Task: estimate the HSE result for an Al dopant on a Si site next to a C dopant on a Si site (Al_Si–C_Si) in alpha-quartz silica (charge +1, spin 1, about C1 symmetry, nucleus: Al with 4 O at 1.68 to 1.81 Å, part of the defect, 3.56 Å from the atom with the most spin) (remark: the isotropic part lacks core polarization).
Answer: smallest-magnitude principal value of the ²⁷Al hyperfine tensor -13.0 MHz, ²⁷Al principal hyperfine constant Aii (middle in magnitude) -13.4 MHz and ²⁷Al principal hyperfine constant Aii (largest in magnitude) -14.3 MHz

Task: estimate the HSE result for an Al dopant on a Si site next to the H interstitial (Al_Si–H_i) in beta-silicon nitride (charge -1, spin 1/2, about Cs symmetry, nucleus: Al with 4 N at 1.83 to 1.84 Å, part of the defect, 2.59 Å from the atom with the most spin) (remark: this charge is never the stable one; the isotropic part lacks core polarization).
Answer: smallest-magnitude principal value of the ²⁷Al hyperfine tensor -0.05 MHz, ²⁷Al principal hyperfine constant Aii (middle in magnitude) -1.49 MHz and ²⁷Al principal hyperfine constant Aii (largest in magnitude) -1.90 MHz

Task: estimate the HSE result for a substitutional Al atom next to the Ni interstitial (Al_Si–Ni_i) in diamond cubic silicon in Fd-3m, No. 227 (charge 0, spin 1/2, about Cs symmetry, nucleus: Al with 1 Ni at 2.36 Å and 4 Si at 2.39 to 2.56 Å, part of the defect, 2.36 Å from the atom with the most spin) (remark: the isotropic part lacks core polarization).
Answer: smallest-magnitude principal value of the ²⁷Al hyperfine tensor -7.05 MHz, ²⁷Al principal hyperfine constant Aii (middle in magnitude) -7.85 MHz and ²⁷Al principal hyperfine constant Aii (largest in magnitude) 32.2 MHz

Q: What does HSE give for Cl on O's site next to a vacancy of Al in α-Al2O3 in R-3c (charge -1, spin 1/2, about C1 symmetry, nucleus: Al with 6 O at 1.82 to 2.00 Å, 1.88 Å from the atom with the most spin) (remark: the isotropic part lacks core polarization)?
A: The smallest-magnitude principal value of the ²⁷Al hyperfine tensor is -15.9 MHz, the ²⁷Al principal hyperfine constant Aii (middle in magnitude) is -19.9 MHz and the ²⁷Al principal hyperfine constant Aii (largest in magnitude) is -20.1 MHz.

Q: What does HSE give for a C dopant on a N site next to an Al monovacancy (C_N–V_Al) in w-aluminum nitride (charge -1, spin 1/2, about Cs symmetry, nucleus: Al with 3 N at 1.87 to 1.92 Å and 1 C at 1.94 Å, 3.12 Å from the atom with the most spin) (remark: this charge is never the stable one; the isotropic part lacks core polarization)?
A: The smallest-magnitude principal value of the ²⁷Al hyperfine tensor is 2.68 MHz, the ²⁷Al principal hyperfine constant Aii (middle in magnitude) is 3.84 MHz and the ²⁷Al principal hyperfine constant Aii (largest in magnitude) is 4.38 MHz.

Q: What does HSE give for an Al dopant on a Zn site next to a Zn monovacancy (Al_Zn–V_Zn) in IGZO in P2/m, No. 10 (Ga and Zn ordered in rows, charge 0, spin 1/2, about C1 symmetry, nucleus: Al with 5 O at 1.81 to 1.98 Å, part of the defect, 4.08 Å from the atom with the most spin) (remark: this charge is never the stable one; the isotropic part lacks core polarization)?
A: The smallest-magnitude principal value of the ²⁷Al hyperfine tensor is 0.35 MHz, the ²⁷Al principal hyperfine constant Aii (middle in magnitude) is -0.37 MHz and the ²⁷Al principal hyperfine constant Aii (largest in magnitude) is -0.44 MHz.

Task: estimate the HSE result for Al on Si's site in Si2N2O in Cmc21 (charge 0, spin 1/2, about C1 symmetry, nucleus: Al with 1 O at 1.69 Å and 3 N at 1.80 to 1.93 Å, part of the defect, 1.93 Å from the atom with the most spin) (remark: the isotropic part lacks core polarization).
Answer: smallest-magnitude principal value of the ²⁷Al hyperfine tensor -19.2 MHz, ²⁷Al principal hyperfine constant Aii (middle in magnitude) -20.8 MHz and ²⁷Al principal hyperfine constant Aii (largest in magnitude) -21.4 MHz

Q: What does HSE give for Al on Hf's site in monoclinic HfO2 in P21/c (charge +1, spin 1, about C1 symmetry, nucleus: Al with 6 O at 1.84 to 2.10 Å, part of the defect, 2.1 Å from the atom with the most spin) (remark: a lower, rearranged state exists; the isotropic part lacks core polarization)?
A: The smallest-magnitude principal value of the ²⁷Al hyperfine tensor is -6.91 MHz, the ²⁷Al principal hyperfine constant Aii (middle in magnitude) is -7.87 MHz and the ²⁷Al principal hyperfine constant Aii (largest in magnitude) is -8.43 MHz.